First-principles data

sublimation 1/3 Sn3(Me)6S3(s) → SnC2H6S(g), P21/c phase, molecular solid, 8 formula units in each primitive cell / r2SCAN+rVV10//rev-vdW-DF2 (remark: the same calculation in rev-vdW-DF2 missed its lab check on differences between like compounds) / molar enthalpy of sublimation at T = 298 K 217.0 kJ mol⁻¹
sublimation 1/2 Mn2(C4H14NSi2)4(s) → MnC8H28N2Si4(g) (C4H14NSi2 has SMILES C[SiH](C)[N-][SiH](C)C), molecular crystal, SG P-1, 1 f.u./primitive cell / rev-vdW-DF2 (remark: this method missed its lab check on differences between like compounds; the crystal's bond lengths may be wrong, to judge by measurements; this functional's sublimation energies depend on the pseudopotentials) / molar enthalpy of sublimation at T = 298 K 177.2 kJ mol⁻¹
solid Cr(C5H4Me)2, molecular crystal, space group P21/c, 4 formula units per primitive cell / PBE0-D4//rev-vdW-DF2 (remark: the same calculation in rev-vdW-DF2 missed its lab check on differences between like compounds) / molar enthalpy of sublimation at T = 298 K 77.5 kJ mol⁻¹